Calculated properties

transition-state theory on RPBE//r2SCAN+rVV10 run on α-cristobalite SiO2(101) surface with a single-silanol density of 4.9 nm⁻², reaction O-Mn(C5H5)* + H2 → O-MnH* + CpH (co-reactant's ligand exchange; following O-H* + MnCp2 → O-Mn(C5H5)* + CpH; the grafted Mn is bonded to one O and one OH of the surface), 1.63 nm² cell (remark: r2SCAN+rVV10 missed its lab check on barriers; a lower path may exist; a second program differs on some of this step's energies; the reference surface isn't in its lowest form; the reference surface relaxed to a lower form) finished: log10 of the reaction rate per free site in s⁻¹ from the gas at 1 Torr and 100 °C = -11.1, log10 of the reaction rate per free site in s⁻¹ from the gas at 1 Torr and 200 °C = -8.0, log10 of the reaction rate per free site in s⁻¹ from the gas at 1 Torr and 300 °C = -6.0, log10 of the reaction rate per free site in s⁻¹ from the gas at 1 Torr and 400 °C = -4.6
transition-state theory on HSE06-D3(BJ)//r2SCAN+rVV10 run on H-terminated Ge(110), reaction GeCl4(g) + H* → GeCl3* + HCl(g) (exchange with a surface group; the two bonds swap partners) at a surface Ge atom, 1.36 nm² cell (remark: not checked against measurements) finished: log10 of the reaction rate per free site in s⁻¹ from the gas at 1 Torr and 300 °C = -13.2, log10 of the reaction rate per free site in s⁻¹ from the gas at 1 Torr and 400 °C = -10.7, log10 of the reaction rate per free site in s⁻¹ from the gas at 1 Torr and 500 °C = -8.9, base-10 logarithm of the rate constant (s⁻¹) at 300 °C, with the adsorbed state as the initial state = -5.6, base-10 logarithm of the rate constant (s⁻¹) at 400 °C, with the adsorbed state as the initial state = -2.7, base-10 logarithm of the rate constant (s⁻¹) at 500 °C, with the adsorbed state as the initial state = -0.5
transition-state theory on HSE06-D3(BJ)//r2SCAN+rVV10 run on amorphous Si3N4 with 4.3 NH2 and 4.3 NH per nm², etch step (*N)3Si(NH2) + HF(g) → (*N)3SiF + NH3(g) (HF replacing NH2, with a neighbouring group of the surface as the proton's relay), at the Si that starts bonded to N at 1.72, N at 1.75, N at 1.77 and N at 1.77 Å, whose 1.72 Å bond breaks, 1.16 nm² cell (remark: r2SCAN+rVV10 missed its lab check on barriers; its edge-sharing tetrahedra may be unusually reactive; one patch of a glass that a learned potential made; one site of one small amorphous model; the surface is metastable, as it has a lower form) finished: log10 of the reaction rate per free site in s⁻¹ from the gas phase at 1 Torr and 250 °C = -3.4, log10 of the reaction rate per free site in s⁻¹ from the gas phase at 1 Torr and 600 °C = -1.4, log10 of the forward rate constant (s⁻¹) at 25 °C, starting from the adsorbed reactant = -12.1, log10 of the forward rate constant (s⁻¹) at 250 °C, starting from the adsorbed reactant = -1.7, log10 of the forward rate constant (s⁻¹) at 600 °C, starting from the adsorbed reactant = 3.7
transition-state theory on HSE06-D3(BJ)//r2SCAN+rVV10 with a ωB97M-V cluster correction run on Si0.5Ge0.5(100)-(2×1), with one Cl on each dimer atom, etch step (*Ge)(*Si)GeCl2 + HCl(g) → (*Ge)GeCl3 + *SiH (HCl breaking the Ge-Si back bond; once the site has reacted with 1 HCl), at the Ge that starts bonded to Cl at 2.17, Cl at 2.18, Si at 2.41 and Ge at 2.45 Å, whose 2.41 Å bond breaks, 1.22 nm² cell (remark: r2SCAN+rVV10 missed its lab check on barriers; a lower path may exist; includes the strain of a crowded layer; one random arrangement of the alloy) finished: log10 of the reaction rate per free site in s⁻¹ from the gas phase at 1 Torr and 25 °C = -31.8, log10 of the reaction rate per free site in s⁻¹ from the gas phase at 1 Torr and 250 °C = -17.1, log10 of the reaction rate per free site in s⁻¹ from the gas phase at 1 Torr and 600 °C = -9.1, log10 of the forward rate constant (s⁻¹) at 25 °C, starting from the adsorbed reactant = -25.4, log10 of the forward rate constant (s⁻¹) at 250 °C, starting from the adsorbed reactant = -9.7